Simulation summary

PBEsol gives the (0001) surface of Pt3Zn2 (R-3m) (10.6 Å film) a surface formation energy of 1.27 J m-2.
LDA gives a (001) slab of monoclinic Rb2TcBr2I4 (#12) (d_slab = 12.6 Å) (remark: doubtful: it includes the strain energy of another functional's geometry) a surface formation energy of 0.15 J m-2.
r²SCAN predicts that an As atom occupying a S lattice site (As_S) in rhombohedral NaScS2 (#166) (sublattice concentration 1/14) has an a of 3.762 Å, a lattice constant c of 19.92 Å, a mean distance between the dopant and its 6 nearest neighbours of 2.797 Å and a relative change in mean atomic volume of 1.301 %.
HSE03+SOC predicts that the (100) surface of ScTaCo2Bi2 (Pmn21) (8.6 Å film) has a computed electronic band gap of 0.43 eV.